Computed values

| Formula | Space group | Method | Remark | Magnetic moment [μB/atom] |
|---|---|---|---|---|
| yttrium tantalum iridium antimonide YTaIr2Sb2 | Pmn2_1 | r²SCAN | - | 0.0 |
| AgCuSc2Te4 | R3m | HSE | - | 0.0 |
| Tl2Si2O5 | Pbcn | HSE | - | 0.0 |
| potassium copper oxide K5CuO4 | P-1 | r2SCAN+U | - | 0.0 |
| SiO(SeO3) | P2_1 | r2SCAN+rVV10 | - | 0.0 |
| magnesium mercury arsenide Mg11HgAs8 | C2 | r2SCAN+rVV10 | - | 0.0 |
| nickel molybdenum nitride NiMoN2 | P6_3/mmc | r²SCAN | - | 0.0 |
| Ba2SbF7 | P2_1/c | r2SCAN+rVV10 | - | 0.0 |
| rhodium iridium oxide RhIr3O8 | Cmmm | r²SCAN | - | 0.0 |
| cubic ZnO2 | - | r2SCAN+rVV10 | - | 0.0 |
| potassium sodium lithium silicide K5Na2LiSi8 | Pbca | r²SCAN | - | 0.0 |
| strontium lead copper oxide SrPbCu4O4 | P2_1/c | r2SCANh | - | 0.0 |
| Bi2BeO4 | Fddd | r2SCANh | - | 0.0 |
| CaCu2NiV2O8(OH)2 | P2_1 | r²SCAN | - | 0.0 |
| copper gallium silicide Cu37Ga9Si6 | R3m | GGA-PBEsol | - | 0.0 |
| Hf-Zr-Au compound HfZrAu4 | P4/mmm | r²SCAN | the magnetic order is undecided | 0.0 |
| Si7N9 | P21/m | r²SCAN | - | 0.0 |
| lithium calcium scandium oxide Li2Ca6Sc4O11 | R3m | r²SCAN | the magnetic order is undecided | 0.0 |
| B6C | C2/m | r²SCAN | - | 0.0 |
| magnesium cadmium manganese oxide Mg14CdMnO16 | P4/mmm | r2SCAN+U | - | 0.0 |
| MgTi4GeN4 | P6_3/mmc | r²SCAN | - | 0.0 |
| Y2NS | R-3m | r²SCAN | - | 0.0 |
| Bi3SbS6 | C2/m | r2SCAN+D4 | - | 0.0 |
| HfOS | Pnma | r2SCAN+rVV10 | - | 0.0 |